trigonal Hf6C (space group #162) was studied in AM05, where its calculated bandgap energy equals 0.00 eV.

Sc2SnSi3O11 (space group P1) (on the lattice of Al2SnSi3O11) was studied in HSE06+D3(BJ), where its calculated bandgap energy equals 5.36 eV.

Within LDA, trigonal ZnGa2GeO6 (space group #164) is found to have a C44 of 31.34 GPa and a polycrystalline Poisson's ratio ν (Hill average) of 0.293.

Within r²SCAN, trigonal HfTaGaC (space group #164) ((11-20) biaxial strain, ε_∥ = +1%, ε_⊥ = 0) is found to have a calculated bandgap energy of 0.00 eV.

Within HSE12, orthorhombic MoSi (space group #63) is found to have a DOS near E_F (about ±0.2 eV) of 0.211 states/eV per atom and an average band velocity magnitude at E_F of 4.655 10⁵ m/s.

Ba10CaLa (space group I4/mmm) was studied in PBEsol+SOC, where its DOS near E_F (about ±0.4 eV) equals 1.493 states/eV per atom.

hexagonal Re3SnGe2 (space group #191) (at the lattice parameters of Mn3SnGe2) was studied in HSE12s (remark: doubtful: it relaxed to a cell whose proportions differ from the given one's by over 8%), where its DOS near E_F (about ±0.2 eV) equals 0.965 states/eV per atom.

Within PBEsol, NaMnSb (space group P4/nmm) (-1.5% uniaxial strain along [100], other dimensions held) is found to have a magnetic moment per atom of 0.00 μB per atom.